Simulation summary

Crystal, System, Functional, Site spin magnetisation (Voronoi-cell integration) [electrons], d-orbital spin population in the atom's PAW sphere [electrons]
baddeleyite-type HfO2, "pair made of F incorporated on the O sublattice and Y incorporated on the Hf sublattice (FO–YHf), charge +1, spin 1/2, on the O site with 3 Hf at a mean 2.08 Å, about C1 symmetry, nucleus: Hf with 7 O at 2.04 to 2.25 Å, 3.49 Å from the atom with the most spin", HSE06, -0.003, -0.003